First-principles data

Task: estimate the r²SCAN+rVV10 result for the etch step HBr(g) → Br (on 3 In) + H (on 1 O) (HBr splitting its H-Br bond, starting over In and O) on bare bixbyite-type In$_2$O$_3$(111) (1.78 nm² slab cell) (remark: not checked against measurements; no saddle was found).
Answer: activation barrier (from the start of the path) 0.00 eV

Task: estimate the DFT-r2SCAN result for a Zn atom (bonded to 4 O at 1.92 to 2.06 Å) in amorphous 4:2:3 indium-gallium-zinc oxide (undefected host, quenched structure no. 5) (remark: such values missed their lab check; a learned potential made the glass).
Answer: quadrupole coupling C_Q of ⁶⁷Zn 20.8 MHz and field-gradient asymmetry η 0.75

Q: What does transition-state theory on optB88-vdW//r²SCAN+rVV10 give for the reaction O-H* + MoO2Cl2 → O-MoO2Cl* + HCl at a full inhibitor layer of butanethiol (bound by BuSH + OH* → C4H9S* + H2O; 3.1 per nm²) on a-Ta$_2$O$_5$ with a surface OH coverage of 4.7 per nm² (cell footprint 1.27 nm², gas pressure set to 10 Pa) (remark: not checked against measurements; one patch of a glass that a learned potential made; the slab has a lower form; with estimated vibrations)?
A: The log10 of the rate constant of the reaction from the adsorbed state in s⁻¹ (400 °C) is 6.5.

Q: What does transition-state theory on ωB97M-V//r²SCAN+rVV10 with a CCSD(T) cluster correction give for the reaction O-H* + Si(nPr)Cl3 → O-Si(nPr)Cl2* + HCl (first ligand exchange) on α-cristobalite SiO2(101) with 4.9 single silanols per nm² (1.63 nm² cell) (remark: r2SCAN+rVV10 missed its lab check on barriers; a higher saddle may lie on the way)?
A: The log10 of the rate constant of crossing the barrier in s⁻¹ (from the adsorbed state, 300 °C) is 3.2 and the log10 of the rate constant of crossing the barrier in s⁻¹ (from the adsorbed state, 400 °C) is 4.4.